methylated amorphous SiO2 with 2.8 Si-CH3/nm² and 1.4 OH/nm² (model of SiOCH), reaction PhPO3H2 → C6H6O3P* + H* (by O-H scission, opening one of the surface's Si-O bonds; PhPO3H2 = phenylphosphonic acid), cell footprint 1.45 nm², gas pressure set to 10 Pa
functional: transition-state theory on rev-vdW-DF2//r2SCAN+rVV10
remark: this method missed its lab check on sticking probabilities; a lower path may exist; one patch of a glass that a learned potential made; the product can fall back, so it assumes a further step that takes 1 s; the slab may have a lower form; with estimated vibrations
log10 of the net rate per site in s⁻¹, ignoring competing reactions (150 °C): -10.1
log10 of the net rate per site in s⁻¹, ignoring competing reactions (250 °C): -11.1
log10 of the net rate per site in s⁻¹, ignoring competing reactions (350 °C): -11.9
log10 of the net rate per site in s⁻¹, ignoring competing reactions (450 °C): -12.4

amorphous HfO2 with 6.7 OH/nm², reaction O-H* + Hf(OiPr)4 → O-Hf(OiPr)3* + iPrOH (Hf(OiPr)4 = tetraisopropoxohafnium) at a full inhibitor layer of aniline (bound by aniline + OH* → C6H6N* + H2O; 4.2 per nm²), surface cell area 1.19 nm²
functional: r2SCAN+rVV10
remark: a surface atom is drawn up, over an unknown barrier; an unconfirmed saddle; one patch of a glass that a learned potential made
Bader charge of the reacting H atom at the transition state: 0.64 e
Bader charge of the reacting Hf atom at the transition state: 2.67 e

Ru(0001) with 1 ML of H in fcc hollow sites, reaction Ru(tmm)(CO)3 → C7H5O3Ru* + H* (by C-H scission; Ru(tmm)(CO)3 = tricarbonyl(trimethylenemethane)ruthenium), surface cell area 1.01 nm²
functional: r2SCAN+rVV10
remark: this method missed its lab check on barriers
activation barrier (from the adsorbed state): 1.99 eV
transition-state energy (relative to the separated reactants): 1.46 eV

clean TiN (100) facet, reaction AlHMe2 → C2H6Al* + H* (by C-H scission, on the surface's metal atoms; AlHMe2 = hydridodimethylaluminium) at a full inhibitor layer of butanethiol (bound by BuSH → C4H9S* + ½ H2; 5.6 per nm²), less one molecule per cell,, cell footprint 1.78 nm², gas pressure set to 10 Pa
functional: transition-state theory on r2SCAN+rVV10
remark: not checked against measurements; from a constrained structure, not a true saddle; other bonds change too; the inhibitors move aside, over an unknown barrier; the reference layer relaxed to a lower form; with estimated vibrations
log10 of the reverse rate constant in s⁻¹ (250 °C): 9.8